We ran LAK on Al4PAs3 (Cm) and found that its ΔHf is -0.61 eV/atom.
We ran DFT-PBE on SnGeBiSb₃Te₈ (Pm) and found that its ΔHf is -0.03 eV/atom.
We ran DFT-PBEsol on TeCr₃O₈ (Pm) (remark: doubtful: it includes the strain energy of another functional's geometry) and found that its ΔHf is -1.63 eV/atom.
When RbThCuS3 (Cmcm) is calculated with DFT-PBEsol, the ΔHf is -1.51 eV/atom.
When hexagonal PtSn is calculated with DFT-PBE, the ΔHf is -0.57 eV/atom. Measurements on PtSn (P63/mmc) find a formation enthalpy of -117 kJ/mol (NiAs type, 298 K).
When ScAlB₂N₄ (R3m) is calculated with PET-OMAD-S (machine-learned potential), the ΔHf is -0.97 eV/atom.
We ran WC on Ga₂AlN₂As (P3m1) (remark: doubtful: it includes the strain energy of another functional's geometry) and found that its ΔHf is -0.40 eV/atom.
We ran DFT-PBE on Hf₄AlN₃ (P6₃/mmc) (remark: doubtful: it includes the strain energy of another functional's geometry) and found that its ΔHf is -1.53 eV/atom.
We ran DFT (r2SCAN) on Rb₂Sn₂O₅ (P4/mmm) (remark: doubtful: it includes the strain energy of another functional's geometry) and found that its ΔHf is -1.66 eV/atom.
When In₂SeS (P-6m2) is calculated with DFT (LDA) (remark: doubtful: it includes the strain energy of another functional's geometry), the ΔHf is -0.52 eV/atom.
We ran DFT-PBEsol on Ba₂TiMoS₆ (P-3m1) and found that its ΔHf is -1.48 eV/atom.
When WMoO₆ (P4mm) is calculated with DFT-PBEsol, the ΔHf is -2.07 eV/atom.